* SrNbO₃(001)/wz-Al₀.₆₇Sc₀.₃₃N(0001)/SrNbO₃(001) heterostructure in short circuit with SrO electrode termination at both interfaces, 8 cation planes thick, ordered alloy with zigzag chains of the rarer cation, cubic perovskite SrNbO3 strained to fit the film, abrupt single-domain model: RPBE on r2SCAN+rVV10 geometries (remark: the same calculation in r2SCAN+rVV10 missed its lab check; an electrode reconstructed; carriers spilled into the film in r2SCAN+rVV10, so barriers and fields reflect a pinned band edge, not the interface; includes any change in the interface's bonding) electron barrier with polarization pointing away from the electrode minus that with it pointing toward the electrode 2.15 eV
* Pt(001)/P4mm-BaTiO₃(001)/Pt(001) junction in short circuit, 17 cation-containing layers, TiO₂ facing the electrodes, film at -2% equibiaxial strain, face-centred cubic Pt strained into registry with it, atomically abrupt, monodomain: PBEsol with a finer k-mesh on r2SCAN+rVV10 geometries (remark: the same calculation in r2SCAN+rVV10 missed its lab check; sensitive to the k-mesh; carriers spilled into the film in r2SCAN+rVV10, so barriers and fields reflect a pinned band edge, not the interface; includes any change in the interface's bonding) electron barrier with polarization pointing away from the electrode minus that with it pointing toward the electrode 0.57 eV
* wurtzite Al₀.₆₇Sc₀.₃₃N(0001) capacitor with short-circuited Al(111) electrodes, 8 cation planes thick, ordered alloy with zigzag chains of the rarer cation, fcc Al strained to fit the film, abrupt single-domain model, with 1/3 F added for each outermost cation at its top interface, at the bottom electrode: PBEsol with a finer k-mesh on r2SCAN+rVV10 geometries (remark: the same calculation in r2SCAN+rVV10 missed its lab check; an electrode reconstructed; includes any change in the interface's bonding) electron barrier with polarization pointing away from the electrode minus that with it pointing toward the electrode -0.20 eV
* a shorted capacitor of tetragonal (P4mm) PbTiO3 (001) between SrO-ended SrRuO3(001) electrodes, 17 cation planes thick, ending in TiO2, cubic perovskite SrRuO3 strained to fit the film, abrupt single-domain model, with Zr in place of all the outermost cations at its top interface, at the bottom electrode: PBEsol with a finer k-mesh on r2SCAN+rVV10 geometries (remark: the same calculation in r2SCAN+rVV10 missed its lab check; sensitive to spin; a band edge is near the Fermi level in r2SCAN+rVV10, so carriers may spill into the film; carriers spilled into the film in r2SCAN+rVV10, so barriers and fields reflect a pinned band edge, not the interface; includes any change in the interface's bonding) electron barrier with polarization pointing away from the electrode minus that with it pointing toward the electrode 1.63 eV
* wurtzite Al₀.₆₇Sc₀.₃₃N(0001) capacitor with short-circuited Pt(111) electrodes, 8 cation planes thick, ordered alloy with zigzag chains of the rarer cation, fcc Pt strained to fit the film, abrupt single-domain model, with 1/3 H added for each outermost cation at its top interface, at the bottom electrode: r2SCAN+rVV10 (remark: this method missed its lab check; includes any change in the interface's bonding) electron barrier with polarization pointing away from the electrode minus that with it pointing toward the electrode -0.30 eV, thick-film-scaled change in the interfacial barrier E_C − E_F on ferroelectric switching (P away from minus toward the electrode) -0.29 eV, effective screening length λ_eff -0.012 Å
* a shorted capacitor of polar (Pca21) Hf0.5Zr0.5O2 (001) between Mo(110) electrodes, 8 cation planes thick, ordered alloy, bcc Mo strained to fit the film, abrupt single-domain model, polarization counted from cubic fluorite, with 1/2 O added for each outermost cation at its top interface, at the top electrode: PBEsol on r2SCAN+rVV10 geometries (remark: the same calculation in r2SCAN+rVV10 missed its lab check; includes any change in the interface's bonding) electron barrier with polarization pointing away from the electrode minus that with it pointing toward the electrode -0.08 eV
* ferroelectric o-phase (Pca21) Hf₀.₅Zr₀.₅O₂ (001) layer between two grounded W (110) contacts, monodomain ferroelectric 6 cation layers thick, bcc W strained to be commensurate with it, ordered cation sublattice, sharp interfaces, zero of polarization at cubic fluorite: RPBE on r2SCAN+rVV10 geometries (remark: the same calculation in r2SCAN+rVV10 missed its lab check; the film is so thin that its interfaces distort its middle; includes any change in the interface's bonding) electron barrier with polarization pointing away from the electrode minus that with it pointing toward the electrode -0.23 eV
* ferroelectric o-phase (Pca21) Hf₀.₅Zr₀.₅O₂ (001) layer between two grounded Cu (110) contacts, thickness = 8 cation planes, ordered alloy configuration, misfit strain applied to the fcc Cu electrodes, abrupt interfaces and a single domain assumed, polarization w.r.t. nonpolar cubic fluorite: LDA on r2SCAN+rVV10 geometries (remark: the same calculation in r2SCAN+rVV10 missed its lab check; includes any change in the interface's bonding) electron barrier with polarization pointing away from the electrode minus that with it pointing toward the electrode -0.08 eV
* (0001)-oriented wurtzite Al₀.₆₇Sc₀.₃₃N between short-circuited niobium-terminated NbN(111) electrodes, 8 cation planes in the film, cation-ordered with zigzag chains of the minority species, lattice mismatch taken up by straining the rock-salt NbN, sharp-interface monodomain model: RPBE on r2SCAN+rVV10 geometries (remark: the same calculation in r2SCAN+rVV10 missed its lab check; the electrode is strained by up to 5.0%; a band edge may be pinned at the Fermi level; includes any change in the interface's bonding) electron barrier with polarization pointing away from the electrode minus that with it pointing toward the electrode 0.59 eV
* (0001)-oriented wurtzite Al₀.₇₅Sc₀.₂₅N between short-circuited tantalum-terminated TaC(111) electrodes, 8 cation planes in the film, cation-ordered with zigzag chains of the minority species, lattice mismatch taken up by straining the rock-salt TaC, sharp-interface monodomain model: PBEsol with a finer k-mesh on r2SCAN+rVV10 geometries (remark: the same calculation in r2SCAN+rVV10 missed its lab check; includes any change in the interface's bonding) electron barrier with polarization pointing away from the electrode minus that with it pointing toward the electrode 0.85 eV
* a shorted capacitor of tetragonal (P4mm) KNbO3 (001) between TiC(001) electrodes, 16 cation planes thick, ending in NbO2 below and KO above, rock-salt TiC strained to fit the film, abrupt single-domain model, at the bottom electrode: TASK on r2SCAN+rVV10 geometries (remark: the same calculation in r2SCAN+rVV10 missed its lab check; the electrode is strained by up to 8.1%; sensitive to the k-mesh; carriers spilled into the film in r2SCAN+rVV10, so barriers and fields reflect a pinned band edge, not the interface; includes any change in the interface's bonding) electron barrier with polarization pointing away from the electrode minus that with it pointing toward the electrode 0.72 eV
* (001)-oriented polar orthorhombic Hf₀.₅Zr₀.₅O₂ (space group Pca2_1) between short-circuited zirconium-terminated ZrB₂(0001) electrodes, 8 cation layers, ordered cation arrangement, AlB₂-type ZrB₂ pseudomorphic to the film, single ferroelectric domain, abrupt junctions, P relative to centrosymmetric cubic fluorite: PBEsol with a finer k-mesh on r2SCAN+rVV10 geometries (remark: the same calculation in r2SCAN+rVV10 missed its lab check; includes any change in the interface's bonding) electron barrier with polarization pointing away from the electrode minus that with it pointing toward the electrode 0.34 eV
* wurtzite Al₀.₆₇Sc₀.₃₃N(0001) capacitor with short-circuited Mo(110) electrodes, 8 cation planes thick, ordered alloy with zigzag chains of the rarer cation, bcc Mo strained to fit the film, abrupt single-domain model, with 1 N added for each outermost cation at its top interface, at the top electrode: PBEsol with a finer k-mesh on r2SCAN+rVV10 geometries (remark: the same calculation in r2SCAN+rVV10 missed its lab check; an electrode reconstructed; includes any change in the interface's bonding) electron barrier with polarization pointing away from the electrode minus that with it pointing toward the electrode 0.04 eV
* a shorted capacitor of polar (Pca21) Hf0.5Zr0.5O2 (111) between Ru(0001) electrodes, 10 cation planes thick, ordered alloy, hcp Ru strained to fit the film, abrupt single-domain model, polarization counted from cubic fluorite: PBEsol with a finer k-mesh on r2SCAN+rVV10 geometries (remark: the same calculation in r2SCAN+rVV10 missed its lab check; includes any change in the interface's bonding) electron barrier with polarization pointing away from the electrode minus that with it pointing toward the electrode -0.20 eV
* short-circuited capacitor of tetragonal P4mm PbTiO₃(001) with Ir-terminated IrAl(001) electrodes, monodomain ferroelectric of 17 cation planes with TiO₂ terminations, CsCl-type IrAl epitaxially strained to it, atomically sharp interfaces: r2SCAN+rVV10 (remark: this method missed its lab check; the electrode is strained by up to 8.3%; carriers spilled into the film in r2SCAN+rVV10, so barriers and fields reflect a pinned band edge, not the interface; includes any change in the interface's bonding) electron barrier with polarization pointing away from the electrode minus that with it pointing toward the electrode 0.94 eV, thick-film-scaled change in the interfacial barrier E_C − E_F on ferroelectric switching (P away from minus toward the electrode) 1.11 eV, effective screening length λ_eff 0.054 Å
* (111)-oriented polar orthorhombic Hf₀.₅Zr₀.₅O₂ (space group Pca2_1) between short-circuited nitrogen-terminated WN(0001) electrodes, 6 cation layers, ordered cation arrangement, NiAs-type WN pseudomorphic to the film, single ferroelectric domain, abrupt junctions, P relative to centrosymmetric cubic fluorite: PBEsol on r2SCAN+rVV10 geometries (remark: the same calculation in r2SCAN+rVV10 missed its lab check; an electrode reconstructed; includes any change in the interface's bonding) electron barrier with polarization pointing away from the electrode minus that with it pointing toward the electrode -0.55 eV
* shorted BaTiO₃ FeCAP (P4mm phase, (001) orientation) with RuO₂-terminated SrRuO₃(001) on both sides, 17 cation planes thick, ending in BaO, cubic perovskite SrRuO3 strained to fit the film, abrupt single-domain model, with Pb in place of all the outermost cations at its top interface, at the bottom electrode: r2SCAN+rVV10 (remark: this method missed its lab check; sensitive to spin; a band edge is near the Fermi level in r2SCAN+rVV10, so carriers may spill into the film; includes any change in the interface's bonding) electron barrier with polarization pointing away from the electrode minus that with it pointing toward the electrode 0.84 eV, thick-film-scaled change in the interfacial barrier E_C − E_F on ferroelectric switching (P away from minus toward the electrode) 1.27 eV, effective screening length λ_eff 0.164 Å
* a shorted capacitor of wurtzite AlN (0001) between N-ended MoN(0001) electrodes, 8 cation planes thick, NiAs-type MoN strained to fit the film, abrupt single-domain model: r2SCAN+rVV10 (remark: this method missed its lab check; an electrode reconstructed; includes any change in the interface's bonding) electron barrier with polarization pointing away from the electrode minus that with it pointing toward the electrode -0.76 eV, thick-film-scaled change in the interfacial barrier E_C − E_F on ferroelectric switching (P away from minus toward the electrode) -0.74 eV, effective screening length λ_eff -0.024 Å
* Rh(001)/P4mm-KNbO₃(001)/Rh(001) junction in short circuit, 17 cation planes thick, ending in NbO2, fcc Rh strained to fit the film, abrupt single-domain model: spin-polarized r2SCAN+rVV10 on geometries relaxed without spin (remark: the same calculation in r2SCAN+rVV10 missed its lab check; sensitive to the k-mesh; carriers spilled into the film in r2SCAN+rVV10, so barriers and fields reflect a pinned band edge, not the interface; includes any change in the interface's bonding) electron barrier with polarization pointing away from the electrode minus that with it pointing toward the electrode 0.65 eV
* Pt(001)/P4mm-PbTiO₃(001)/Pt(001) junction in short circuit, 17 cation planes thick, ending in PbO, fcc Pt strained to fit the film, abrupt single-domain model: PBEsol with a finer k-mesh on r2SCAN+rVV10 geometries (remark: the same calculation in r2SCAN+rVV10 missed its lab check; includes any change in the interface's bonding) electron barrier with polarization pointing away from the electrode minus that with it pointing toward the electrode 0.39 eV
* HfO₂(001) thin-film capacitor (polar Pca21 phase, NiO₂-terminated LaNiO₃(001) electrodes, short-circuited), 8 cation planes thick, cubic perovskite LaNiO3 strained to fit the film, abrupt single-domain model, polarization counted from cubic fluorite: RPBE on r2SCAN+rVV10 geometries (remark: the same calculation in r2SCAN+rVV10 missed its lab check; the electrode is strained by up to 6.6%; an electrode reconstructed; a band edge is near the Fermi level in r2SCAN+rVV10, so carriers may spill into the film; includes any change in the interface's bonding) electron barrier with polarization pointing away from the electrode minus that with it pointing toward the electrode 0.25 eV
* (0001)-oriented wurtzite Al₀.₆₇Sc₀.₃₃N between short-circuited aluminum-terminated IrAl(001) electrodes, t = 8 cation layers, ordered zigzag chains of minority cations, IrAl (CsCl type) strained to film, monodomain, abrupt interfaces: PBEsol on r2SCAN+rVV10 geometries (remark: the same calculation in r2SCAN+rVV10 missed its lab check; the electrode is strained by up to 5.7%; a band edge may be pinned at the Fermi level; includes any change in the interface's bonding) electron barrier with polarization pointing away from the electrode minus that with it pointing toward the electrode -1.11 eV
* wurtzite AlN(0001) capacitor with short-circuited W(111) electrodes, single-domain film of 8 cation layers, sharp interfaces, bcc W electrodes strained to the film lattice: RPBE on r2SCAN+rVV10 geometries (remark: the same calculation in r2SCAN+rVV10 missed its lab check; includes any change in the interface's bonding) electron barrier with polarization pointing away from the electrode minus that with it pointing toward the electrode 0.19 eV
* V(001)/P4mm-PbTiO₃(001)/V(001) junction in short circuit, 17 cation planes with PbO outermost, V in the bcc structure strained to the film's in-plane cell, sharp-interface monodomain model: PBEsol on r2SCAN+rVV10 geometries (remark: the same calculation in r2SCAN+rVV10 missed its lab check; the electrode is strained by up to 7.9%; carriers spilled into the film in r2SCAN+rVV10, so barriers and fields reflect a pinned band edge, not the interface; includes any change in the interface's bonding) electron barrier with polarization pointing away from the electrode minus that with it pointing toward the electrode -0.03 eV